Hg2Cd2MgTe5(11-20) (R3m), 6.9 Å film; HSE; conduction band minimum below the vacuum level 3.67 eV
VCoO4(001) (C2/m), 11.8 Å film; GGA-PBEsol; conduction band minimum below the vacuum level 5.74 eV
Al2GaAs3(11-20) (P3m1), 8.0 Å film; GGA-PBEsol; conduction band minimum below the vacuum level 4.26 eV
SnGe3Se3Te(11-20) (R3m), 6.1 Å film; HISS+SOC; conduction band minimum below the vacuum level 4.06 eV
SnTeS4, Ta at the Sn position (Ta_Sn) in a sheet, 1 in 12; r²SCAN; conduction band minimum below the vacuum level 5.28 eV
strontium trisulfide, (100)-oriented slab, about 13 Å thick, with O for the outermost S; sX-LDA (remark: doubtful: the cells may differ in a second way, such as a distortion that only some of them made, so their differences needn't come from the stated change); conduction band minimum below the vacuum level 2.93 eV
HgTl2GeTe4(100) (I-42m), 12.5 Å film; HSE; conduction band minimum below the vacuum level 4.41 eV
NbS2H (R3m), nanosheet, 4 layers; LDA (remark: doubtful); conduction band minimum below the vacuum level 4.58 eV
fluorite-type uranium dinitride(111), 15.1 Å film; rSCAN; conduction band minimum below the vacuum level 4.74 eV
Si2Te2I (P-1), nanosheet, 1 layer; PBEsol+D3(BJ); conduction band minimum below the vacuum level 3.09 eV
Al2BAs3(010) (Imm2), 22.8 Å film; LAK; conduction band minimum below the vacuum level 3.84 eV
InGeS3, neutral Ge-on-S antisite (site 3 of 3) in a sheet, 30-atom cell; HISS (remark: doubtful); conduction band minimum below the vacuum level 4.38 eV